Simulation summary

We ran B3LYP on Ba4AgYO6 [Cmcm, No. 63] (at 20 GPa) and found that its calculated lowest direct band-gap energy E_dir is 2.801 eV.
When FePtF6 [P-31c, No. 163] (no spin) is calculated with HSE06 hybrid DFT, the calculated lowest direct band-gap energy E_dir is 2.529 eV.